Simulation summary

wurtzite GaAs (112̄0), 6.0 Å thin film by PBEsol → surface formation energy 0.64 J/m2; vs observed: GaAs (F-43m): surface energy 0.76 J/m² (single crystal, (110) face, double cantilever beam)
orthorhombic CeSi (001) (space group Pnma), 5.9 Å thin film by PET-OMat-S (machine-learned potential) → surface formation energy 0.98 J/m2
w-BN (112̄0), 3.8 Å thin film by LDA (remark: doubtful: it includes the strain energy of another functional's geometry) → surface formation energy 3.05 J/m2
orthorhombic ZrCaO₃ (100) (space group Pnma), 11.6 Å thin film by PBE → surface formation energy 1.13 J/m2
rutile GeO2 (space group P42/mnm), (101) surface, 4.8 Å film by LDA → surface formation energy 1.45 J/m2
orthorhombic Mo₂WNb (010) (space group Cmm2), 6.8 Å thin film by PET-MAD-S 1.6 (machine-learned potential) → surface formation energy 2.92 J/m2
Sn2GeSeTe2 (space group P3m1), (11-20) surface, 8.5 Å film by TPSS (remark: doubtful: it includes the strain energy of another functional's geometry) → surface formation energy 0.22 J/m2
monoclinic NiCoHfSi₂ (010) (space group C2/m), 7.4 Å thin film by PBEsol → surface formation energy 2.66 J/m2
rhombohedral ZrZnO₃ (112̄0) (space group R3c), 7.9 Å thin film by revPBE (remark: doubtful: it includes the strain energy of another functional's geometry) → surface formation energy 1.03 J/m2
rhombohedral ordered Mg₀.₂Zn₀.₈Te (112̄0) (space group R3m), 6.5 Å thin film by PET-OMat-S (machine-learned potential) → surface formation energy 0.26 J/m2
trigonal IrRu (101̄1) (space group P3̄m1), 9.1 Å thin film by PBE (remark: doubtful: it includes the strain energy of another functional's geometry) → surface formation energy 3.50 J/m2
TaMoC2 (space group P-6m2), (11-20) surface, 5.9 Å film by MACE-MPA-0 (machine-learned potential) → surface formation energy 2.78 J/m2
monoclinic Ga2S3 (space group Cc), (010) surface, 13.1 Å film by AM05 (remark: doubtful: it includes the strain energy of another functional's geometry) → surface formation energy 0.44 J/m2
anatase HfO₂ (001), 10.5 Å thin film by r2SCAN (remark: doubtful: it includes the strain energy of another functional's geometry) → surface formation energy 1.46 J/m2
face-centered cubic Ru (001), 7.5 Å thin film by r2SCAN (remark: doubtful: it includes the strain energy of another functional's geometry) → surface formation energy 3.13 J/m2
wurtzite AlN (101̄0) (space group P6₃mc), 8.1 Å thin film by rVV10 (remark: doubtful: it includes the strain energy of another functional's geometry) → surface formation energy 2.41 J/m2
tetragonal TiNbO₄ (100) (space group I4̄m2), 7.8 Å thin film by PET-OMat-S (machine-learned potential) → surface formation energy 0.60 J/m2
orthorhombic Ta₂O₅ (010) (space group Cmmm), 13.0 Å thin film by PBEsol → surface formation energy 0.75 J/m2
3R-InCuO₂ (101̄0), 6.8 Å thin film by PBE → surface formation energy 1.20 J/m2
chalcopyrite GaP₀.₅As₀.₅ (110), 5.9 Å thin film by PBEsol → surface formation energy 0.84 J/m2
tetragonal ordered Sc₀.₅Al₀.₅N (110) (space group P4/mmm), 4.3 Å thin film by r2SCAN → surface formation energy 1.20 J/m2
trigonal InSc₂N₃ (101̄0) (space group P3̄m1), 11.2 Å thin film by SevenNet-0 (machine-learned potential) → surface formation energy 2.14 J/m2
tetragonal In₃NAs₂ (100) (space group I4̄m2), 6.1 Å thin film by PBE (remark: doubtful: it includes the strain energy of another functional's geometry) → surface formation energy 0.57 J/m2
TlBiTe2 (space group R-3m), (11-20) surface, 11.2 Å film by PBE (remark: doubtful: it includes the strain energy of another functional's geometry) → surface formation energy 0.33 J/m2